Formula & Symmetry & Case & Theory & Remark & Result \\
\hline
Th2N2Se & No. 164 & Se-site Sb (Sb_{Se}), substitution level 1/6 & DFT (r2SCAN) & - & substitution energy E_sub 3.68 eV \\
ordered PtS0.8Se1.2 & No. 156 & neutral Se on the Pt site (Se_{Pt}) (site 2 of 5), relative to the pure elements, supercell of 60 atoms & PET-MAD-S 1.6+D3(BJ) (machine-learned potential) & - & defect formation energy 2.23 eV \\
Hf5RhSb2 & I4/mcm & (101) surface, 7.3 Å film & PET-MAD-S 1.6 (machine-learned potential) & - & E_surf 1.75 J/m2 \\
Cu8Ti3 & C2/m & - & DFT (PBEsol) & - & density of states within about 0.4 eV of the Fermi energy 0.725 states/eV per atom; spin polarization P close to the Fermi level 2.88 %; maximum spin magnetic moment on a single atom 0.225 μB \\
Na3Ba3AsSb2 & - & (10-10) film, about 7 Å thick (on the ordered crystal's own axes) & HSE12 & - & ionization energy 3.19 eV \\
Hf2Ti2Al3 & No. 65 & Hf-site Zr (Zr_{Hf}), substitution level 1/8 & r2SCAN+D3(BJ)-ATM & - & density of states within about 0.4 eV of the Fermi energy 0.549 states/eV per atom \\
Mg6ZrO8 & Fm-3m & S substituting for O (5-fold site), 1 in 32 & DFT (PBEsol) & - & substitution energy E_sub 3.61 eV \\
wolframite-type scandium niobate & No. 13 & Sc-site Ir (Ir_{Sc}), substitution level 1/8 & rev-vdW-DF2 & - & calculated E_LUMO − E_HOMO 1.462 eV \\
TaFe & Pm-3m & (110) surface, 10.7 Å film & DFT (LDA) & - & density of states within about 0.2 eV of the Fermi energy 0.848 states/eV per atom; spin polarization P close to the Fermi level 34.90 %; maximum spin magnetic moment on a single atom 0.691 μB; magnetocrystalline anisotropy K per atom (K > 0 for an easy axis) 0.017 meV/atom; E_MCA/A of the film (> 0 for easy axis) 0.220 mJ/m²; M_orb for the most magnetic atomic species 0.019 μB \\
ScPd5Sb & No. 123 & neutral Pd vacancy (V_{Pd}) (12-fold site), supercell of 28 atoms & DFT (r2SCAN) & - & density of states within about 0.4 eV of the Fermi energy 0.267 states/eV per atom \\
PtNi3Al4 & No. 139 & neutral Pt vacancy (V_{Pt}), relative to the pure elements, supercell of 32 atoms & DFT (PBEsol) & - & defect formation energy 2.00 eV \\
La2PdCu3Sn4 & No. 21 & Sn-site Sb (Sb_{Sn}) (site 2 of 3), substitution level 1/12 & DFT (PBEsol) & - & density of states within about 0.4 eV of the Fermi energy 0.429 states/eV per atom \\
Ba2N (dibarium nitride) & No. 166 & (11-20) surface plane, 5.9-Å-thick slab & DFT (r2SCAN) & doubtful: it includes the strain energy of another functional's geometry & E_surf 0.38 J/m2 \\
Y5S6(010) surface & No. 12 & 11.5-Å-thick slab & DFT (r2SCAN) & - & E_surf 1.50 J/m2 \\
Fe4Co4Ni5 & I4/m & neutral Ni vacancy (next to 4 Fe and 8 Ni), 26-atom cell & DFT (r2SCAN) & - & mean radial shift ⟨Δr⟩ of the defect's first neighbours (negative if inward) -0.015 Å; max. displacement of host atoms 0.111 Å \\
VTiTaO6 & No. 102 & neutral interstitial O (O_{i}), relative to the pure elements, supercell of 36 atoms & DFT (r2SCAN) & - & defect formation energy 1.36 eV \\